Calculated properties

PdSi (palladium monosilicide) (Pnma), silicon interstitial, lowest-energy non-dumbbell interstitial found, in an open site by RPBE + dilute-defect thermodynamics (remark: not checked against measurements) => E_f^eff (300 °C, stoichiometric) 2.78 eV, E_f^eff (300 °C, 0.2 at.% excess Pd) 3.52 eV, E_f^eff (300 °C, 0.2 at.% excess Si) 2.15 eV
gas-phase oxidative addition NbCp(CO)3 + SiH4 → NbH(SiH3)Cp(CO)3 by ωB97X-D3(BJ) => d(Si–H) of the broken bond in the product 2.49 Å, Si–H Mayer bond order in the product (broken bond) 0.04, distance between the newly bonded Nb and Si atoms in the product 2.61 Å, MBO of the newly formed Nb–Si bond in the product 0.85, distance between the newly bonded Nb and H atoms in the product 1.79 Å, MBO of the newly formed Nb–H bond in the product 0.74
interstitial H in amorphous In-Ga-Zn oxide (In:Ga:Zn = 2:1:1), 171-atom sample no. 2 by r²SCAN + transition-state theory (remark: a learned potential made the glass; the activation energy is too high, to judge by measurements) => log₁₀(D / cm² s⁻¹) in charge state +1 at 100 °C -17.6, log₁₀(D / cm² s⁻¹) in charge state +1 at 200 °C -14.2, log₁₀(D / cm² s⁻¹) in charge state +1 at 300 °C -12.0, log₁₀(D / cm² s⁻¹) in charge state +1 at 400 °C -10.5
Si(100)-(2×1), with one H on each dimer atom, Ga atom (in Cl3Ga; bonded to 3 Cl, and to Si of the surface) of reacted GaCl3 (inserted into a surface Si-Si bond), coverage 0.85 per nm² by r²SCAN+rVV10 (remark: other products may be lower) => smallest bonded Ga–Cl distance 2.15 Å, largest bond length d(Ga–Cl) 2.56 Å, Ga–Si(surf) bond length 2.37 Å, height along the surface normal, measured from the adsorbate-free slab's topmost heavy atom 2.3 Å
initially bare amorphous InGaZnO4 surface after substitution of 2 Cl for each of 3.4 O atoms per nm², in-plane supercell area: 1.16 nm2 by r²SCAN+rVV10 (remark: a rebuilt layer, which a real surface needn't reach; one patch of a glass that a learned potential made) => ⟨q_Bader⟩ before modification, surface Zn sites taking up 1 added Cl 1.29 e, mean atoms-in-molecules (AIM) Bader charge after the modification for surface Zn having 1 added Cl in its coordination shell 1.28 e, mean d(Zn–O) of intact back bonds, pre-modification, surface Zn receiving 1 added Cl 1.949 Å, dbb(Zn–O), mean over intact back bonds, after modification, surface Zn bonded to 1 added Cl 1.973 Å
N DB with three Ga back bonds near the SiO2/Al0.25Ga0.75N interfaces on the polar faces, 0.9 Å into the Al0.25Ga0.75N from interface 2, the N face, (000-1), of Al0.25Ga0.75N against SiO2, total charge +1, reaction: N-H + H on an anion → bare N + H2 by HISS (remark: one path at one site in one model; a lower spin state wasn't relaxed; not checked against measurements) => Ea,fwd 6.52 eV
the transition state of the gas-phase oxidative addition Ir(hfac)(CO) + NH3 → IrH(hfac)(NH2)(CO), singlet path; hfac: hexafluoroacetylacetonate by ωB97X-D3(BJ) => absolute value of the imaginary frequency 1032 cm⁻¹, total Hirshfeld charge of the reactant 1 fragment -0.02 e
sinoite (disilicon dinitride oxide), silicon–nitrogen divacancy (v(Si)–v(N)), charge 0, spin 1/2, about C1 symmetry, nucleus: N with 2 Si at 1.71 to 1.72 Å, with the most spin by HSE => net p-electron spin within the atom's projector augmented-wave sphere 0.538 electrons
Rh (rhodium) (Fm-3m), unsupported nanowire of diameter 0.43 nm with its axis along [111], made, 7 atoms/cell by r²SCAN => fraction of bulk bonds broken in the ideal cut (bond cutoff 3.23 Å) 57 %, proportion of under-coordinated atoms in the unrelaxed, as-cut geometry 100 %
cleavage of adsorbed SiF2CH3 into adsorbed SiFCH3 and one F adatom on the Si-terminated (021) face of TiSi2 in the C49 structure (lattice constants ordered a < c < b) by rev-vdW-DF2 (remark: this method missed its lab check) => forward activation barrier from the adsorbed reactant 0.76 eV
surface reaction Mo(NH)Cl4(ads) → MoNCl4(ads) + H(ads) on the Mo/N-terminated (001) plane of β-Mo2N by harmonic transition-state theory on rev-vdW-DF2 (remark: this method missed its lab check on barriers; only an estimate, as no saddle converged; further bonds break past the saddle) => log₁₀ of the forward rate constant kf (s⁻¹) at 200 °C -2.0, log₁₀ of the forward rate constant kf (s⁻¹) at 300 °C 0.9, log₁₀ of the forward rate constant kf (s⁻¹) at 400 °C 2.9, log10 of the site-normalized backward rate constant in s⁻¹ at unit coverages, 300 °C 1.5
dissociative ionization of gaseous SiF2BrI into SiF2I + Br⁺ + 2 e⁻ by electron impact by B2GP-PLYP-D3(BJ)//ωB97X-D3(BJ) (remark: not checked against measurements) => thermochemical threshold at 0 K 15.62 eV
an extra Mg atom in hydrogenated amorphous silicon carbide (SiC:H) with 42% H, charge 0, mean over cells by DD-PBE0 on r²SCAN geometries (remark: not checked against measurements; the glass is a bond-switching model) => overall barrier to travel 10 Å from the most stable position 2.50 eV
the gas-phase dissociative ionization e⁻ + CF3CF=CHF → CF3CFCH + F⁺ + 2 e⁻, parent molecule: (Z)-1,2,3,3,3-pentafluoropropene by ωB97M-V//ωB97X-D3(BJ) => thermochemical threshold at 0 K 22.70 eV
an adlayer of atomic N on Al-terminated γ-TiAl(110), 1.37 nm² cell by r²SCAN+rVV10//rev-vdW-DF2 (remark: not checked against measurements; the surface itself rearranges; may be far too high, as forms that rebuild the surface were set aside; the slab's lower magnetic state isn't used) => mean energy of formation per adsorbate from N2(g) at 14.6 per nm² -1.91 eV
polar orthorhombic (Pca21) ZrO2 with Y on 3.12% of the cation sites and Ta on 3.12% of the cation sites, stress-free, one quasi-random Zr30YTaO64 cell, lowest unconstrained path found for polarization reversal in 32 formula units by HSE06 on r²SCAN+rVV10 geometries => theoretical bandgap energy (at the transition state) 5.53 eV